Simulation summary

Crystal	Case	Theory	Remark	¹⁷O C_Q [MHz]	Asymmetry parameter of the nuclear quadrupole interaction
amorphous InGaZnO$_4$ quenched at 3 K/ps	O atom (neighbours Ga at 1.84 Å (which has 4 O), Zn at 1.94 Å (4 O), In at 2.14 Å (6 O); 3.08 Å from the defect) at an O vacancy (charge +2; the missing O was bonded to 1 Ga and 2 Zn; nearest metals Ga at 2.0 Å, Zn at 2.1 Å, Zn at 2.7 Å, Ga at 3.1 Å and Ga at 3.1 Å)	r²SCAN	such values missed their lab check; a learned potential made the glass; the structure isn't a minimum in HSE06; includes a lasting rearrangement of the glass	4.35	0.35